Formula	Case	Functional	Remark	Result
amorphous In-Ga-Zn-O (In:Ga:Zn = 5:1:3)	no defects	LAK ΔSCF on r²SCAN geometries	such values missed their lab check; a learned potential made the glass	sample-minus-crystalline In2O3 shift in the mean O 1s − In 3d binding-energy difference, max over 6 quenched samples 0.08 eV; 1σ scatter of the shift in mean BE(O 1s) − mean BE(In 3d) over 6 quenched structures 0.05 eV; shift of the mean BE(O 1s) − BE(Zn 2p) versus crystalline ZnO, averaged over 6 quenched samples -0.46 eV; change in mean BE difference (O 1s minus Zn 2p) relative to crystalline ZnO, lower extreme of 6 quenched samples -0.58 eV; sample-minus-crystalline ZnO shift in the mean O 1s − Zn 2p binding-energy difference, max over 6 quenched samples -0.37 eV; 1σ scatter of the shift in mean BE(O 1s) − mean BE(Zn 2p) over 6 quenched structures 0.09 eV
amorphous In-Ga oxide (In:Ga = 1:5)	defect-free, quenched sample 8	LAK ΔSCF on r²SCAN geometries	such values missed their lab check; a learned potential made the glass	Δ(ΔBE) vs. crystalline In2O3 (mean O 1s BE minus mean In 3d BE) 0.30 eV; shift in the mean binding-energy separation (O 1s minus Ga 2p) with respect to crystalline β-Ga2O3 -0.16 eV
amorphous In-Zn-O with In:Zn = 5:1	sample 6, generated by quenching, no defect introduced	r²SCAN ΔSCF	such values missed their lab check; a learned potential made the glass	Δ(ΔBE) vs. crystalline In2O3 (mean O 1s BE minus mean In 3d BE) -0.20 eV; Δ(ΔBE) vs. crystalline ZnO (mean O 1s BE minus mean Zn 2p BE) -0.55 eV
amorphous In-Ga-Zn-O (In:Ga:Zn = 3:1:1)	sample 8, generated by quenching, no defect introduced	r²SCAN ΔSCF	such values missed their lab check; a learned potential made the glass	Δ(ΔBE) vs. crystalline In2O3 (mean O 1s BE minus mean In 3d BE) -0.01 eV; shift in the mean binding-energy separation (O 1s minus Ga 2p) with respect to crystalline β-Ga2O3 -0.43 eV; Δ(ΔBE) vs. crystalline ZnO (mean O 1s BE minus mean Zn 2p BE) -0.39 eV